Computed values

Crystal, Space group, System, Functional, Result
ScInO3, P63/mmc, -, GGA-PBEsol, lattice constant a 3.431 Å; lattice constant c 12.54 Å; density 5.399 g/cm³; mean distance to the nearest neighbour 2.082 Å; mean distance from Sc to its 5 nearest neighbours 2.032 Å
CoNiSi4, P4/mmm, 1 + 1 superlattice, GGA-PBE, density 4.894 g/cm³; mean distance to the nearest neighbour 2.323 Å; lattice constant a 3.813 Å; lattice constant c 5.368 Å; mean distance from Ni to its 8 nearest neighbours 2.344 Å; mean distance from Co to its 8 nearest neighbours 2.318 Å